Simulation summary

* MgZnO$_{2}$ (space group P3m1), +3% uniaxial strain along [11-20]: r2SCAN total energy per atom referenced to zero strain 4.207 meV/atom, uniaxial stress (+ tensile, − compressive) 3.735 GPa